Simulation summary

HSE06 (relaxed in HSE06) predicts that a-In-Ga-Zn-O (In:Ga:Zn = 3:1:2) containing an F_i defect (E_F at the CBM, referenced to ½F₂) (remark: a learned potential made the glass; not checked against measurements) has a σ of the defect formation energy E^f over all sampled sites for q = -1 of 0.27 eV.
DFT (r2SCAN) gives Ti-substituted Pbca Hf₀.₅Zr₀.₅O₂ (antipolar orthorhombic), Ti/(all cations) = 3.12% (relaxed lattice parameters and positions (zero stress), one Zr₁₆Hf₁₅TiO₆₄ SQS, no configurational averaging) (remark: not checked against measurements) a minimum pseudocubic lattice parameter of 5.016 Å, an intermediate edge length of the pseudocubic cell of 5.073 Å and a longest pseudocubic lattice parameter of 5.242 Å.
HSE06-D3(BJ)//r2SCAN+rVV10 gives the etch step (*NH)2(*O)Si(OH) + HF(g) + HF(g) → (*NH)2(*O)SiF + HF(g) + H2O(g) (HF replacing OH, with a second HF as the proton's relay) on amorphous Si₂N₂O with NH₂, OH and NH surface densities of 1.7, 3.4 and 3.4 nm⁻², respectively (site: Si, initial bonds: O 1.62 Å, O 1.66 Å, N 1.70 Å, N 1.73 Å, bond broken: 1.62 Å, cell area: 1.18 nm²) (remark: one patch of a glass that a learned potential made; one site of one small amorphous model; the surface is metastable, as it has a lower form) a calculated band gap of the thin slab before the reaction step, including surface states of 5.19 eV, a highest occupied level of the slab relative to the vacuum level before reaction of -6.25 eV and a lowest unoccupied orbital energy of the initial slab on the absolute vacuum scale of -1.06 eV.
DD-r2SCAN gives a substitutional titanium impurity at the hafnium site in monoclinic hafnium oxide (lowest-energy structure taken separately for each charge) (remark: the supercell may bias an open shell's anisotropy; not checked against measurements) a biaxial strain coefficient of the formation energy ((001) plane, tensile strain positive) in charge state +1, Fermi energy at the valence-band maximum of 102 meV/% and a first derivative of the defect formation energy with respect to tensile strain, [100] uniaxial stress, q = +1, Fermi level pinned at the top of the valence band of 51 meV/%.
scalar-relativistic r2SCAN gives an isolated pair of neutral Li and Mn atoms (lowest electronic state found, head-on collision, by centre-of-mass energy) (remark: not checked against measurements) a closest-approach distance at 1 eV of 1.791 Å, a closest-approach distance at 3 eV of 1.497 Å, a closest-approach distance at 10 eV of 1.118 Å, a closest-approach distance at 30 eV of 0.858 Å, a closest-approach distance at 100 eV of 0.615 Å and a closest-approach distance at 300 eV of 0.4174 Å.
r2SCAN+rVV10 predicts that the reaction Zn* + 2 F* + Hhfac(g) → Zn vacancy + ZnF(hfac)(g) + HF(g) at a top Zn atom (originally bonded to 4 F and 1 O) on fluorinated wurtzite ZnO(10-10), with 11.9 F per nm² (1.34 nm² cell) (remark: this method missed its lab check on which materials etch; the surface is metastable, as it has a lower form) has an energy change of the overall reaction per etched atom of 2.25 eV.
LDA on r2SCAN+rVV10 geometries predicts that a free-standing wurtzite (P6_3mc) AlN(112̄0) slab with 12 cation layers (no adsorbates) (remark: not checked against measurements) has a surface energy per unit area (mean of both faces) of 2.58 J m-2, an E − E_bulk(wurtzite, P63mc) of 358.3 meV per cation and an abs. face-to-face vacuum-level offset of 0.00 eV.
RPBE//r2SCAN+rVV10 gives the etch step (*O)SiF3 + HBr(g) → *OH + SiBrF3(g) (HBr breaking the last Si-O back bond; once the site has reacted with 2 HF) on α-cristobalite SiO2(101) with 4.9 single silanols per nm² (1.63 nm² cell) (remark: r2SCAN+rVV10 missed its lab check on barriers; a higher saddle may lie on the way; the saddle covers only a later part of the step) a reaction barrier relative to the initial structure of the pathway of 1.23 eV, a ΔE‡ measured from the separated reactants of 1.44 eV and an overall activation energy (maximum energy rise from any state to any later state, desorption included) of 1.44 eV.
PBEsol ΔSCF on HSE06 geometries predicts that an O atom (bonded to 1 Si at 1.62 Å and 2 Hf at 2.13 to 2.32 Å; 2.4 Å from the defect's centre; 1.0 Å into the amorphous HfO2 from the interface) at an O vacancy (charge 0; 2.7 Å into the amorphous HfO2 from the interface) in a stack of amorphous HfO₂ film on amorphous SiO₂ (remark: atoms' shifts narrowly missed their lab check; one small model of the interface) has a ΔBE (O 1s, same atom, with defect minus without) of -0.04 eV, an O 1s core-level shift in the initial-state approximation, with respect to the same atom in the absence of the defect of 0.11 eV and an O 1s ΔBE, final-state part (with defect minus without, same atom) of -0.15 eV.
B2GP-PLYP-D3(BJ)//ωB97X-D3(BJ) gives the gas-phase dissociative ionization e⁻ + MoMeF5 → MoF5 + CH3⁺ + 2 e⁻ (remark: not checked against measurements) a 0 K thermochemical threshold energy of 10.83 eV.
DFT (r2SCAN) predicts that the Rh_Cu-O_i pair in copper (No. 225) (108-site cell, d_pair = 2.06 Å, 4 host neighbors in common, CN(O–Cu) = 5) has a V_rel(pair) − ΣV_rel(isolated defects) of 0.1 Å^3, a largest shift in position of any host atom of 0.28 Å, a Rh Bader charge of -0.20 e, a minimum Rh-Cu distance of 2.51 Å, a displacement of Rh from the ideal lattice site of 0.13 Å and an O Bader charge of -1.10 e.
r2SCAN+rVV10//rev-vdW-DF2 gives the reaction Al(CH3)I* → Al(CH3)* + I* on Al-terminated γ-TiAl(110) (remark: the same calculation in rev-vdW-DF2 missed its lab check; the slab's lower magnetic state isn't used) a transition-state energy relative to the adsorbed reactant of 0.02 eV.